DFT results

SiGeS2Se2 (P2_1) by r²SCAN+D3(BJ) -> heat of formation -0.52 eV per atom
SnGe5Si2 (Cmm2) by rVV10 -> volume 25.2 Å³ per atom